DFT results

Calculations on SmLaRh2Pt2 (space group Imm2) with PBEsol yield a V/N of 18 A^3/atom.
With r2SCAN, we obtain for CaZn2Cu3 (space group Cmmm) (-3% uniaxial strain parallel to [100]) a largest Ca–ligand distance in the first coordination shell of 3.287 Å and a mean ε_trans of 0.884 %.